| Formula | Case | Method | Remark | Result |
|---|---|---|---|---|
| amorphous form of In2O3 | In atom (with a share of the trapped electrons; neighbours O at 2.07, 2.15 and 2.27 Å; nearest metal In at 2.75 Å; 3.99 Å from the defect) at interstitial H (charge -1; as a hydroxyl; nearest metals In at 2.6 Å, In at 2.7 Å, In at 2.7 Å, In at 2.9 Å and In at 2.9 Å) | LAK ΔSCF on r²SCAN geometries | not checked against measurements; a learned potential made the glass; metals trap two of the electrons, and in HSE06 such forms are almost never as stable as charge +1; includes a lasting rearrangement of the glass; without the cell's charged background, about 0.2 eV higher per unit of positive charge | ΔE_B(In 3d) with respect to the pristine-film In average -0.13 eV |
| amorphous In-Ga-O with In:Ga = 1:5 | O atom (bonded to 1 In and 2 Ga; 3.57 Å from the defect) at an O vacancy holding one H (charge +1; as H on metal; the missing O was bonded to 1 In and 2 Ga; nearest metals Ga at 1.7 Å, In at 2.2 Å, Ga at 2.8 Å, Ga at 3.0 Å and Ga at 3.3 Å) | r²SCAN | such values missed their lab check; a learned potential made the glass; includes a lasting rearrangement of the glass | nuclear quadrupole coupling constant C_Q of ¹⁷O 5.56 MHz; EFG asymmetry parameter η 0.31 |
| unterminated diamond(001) surface in its 2×1 reconstruction | neutral Ge atom on C's site, periodic surface cell, 1.01 nm² | rev-vdW-DF2//r²SCAN+rVV10 | r2SCAN+rVV10 missed its lab check; includes a rearrangement of the surface; its electronic state is in doubt | E_seg(9→1), top layer, negative = favourable -5.87 eV; E_seg, 9th → 3rd layer, under a dimer row (negative if favorable) -1.02 eV |
| amorphous SiO2 with 4.1 OH groups per square nanometer | reaction O-H* + O-Sb(OEt)2* → (O)2Sb(OEt)* + EtOH (later ligand exchange; following O-H* + Sb(OEt)3 → O-Sb(OEt)2* + EtOH; the grafted Sb is bonded to one O of the surface), periodic surface cell, 1.45 nm² | rev-vdW-DF2//r²SCAN+rVV10 | r2SCAN+rVV10 missed its lab check on barriers; one patch of a glass that a learned potential made | activation energy 0.61 eV; ΔE‡_rev (adsorbed products) 0.05 eV; overall activation energy, largest rise from any state to a later one, with desorption included 0.77 eV |